DFT results

r2SCAN predicts that Ni5LaSb3 [Pmm2, orthorhombic] has a volume of 17 Å³/atom.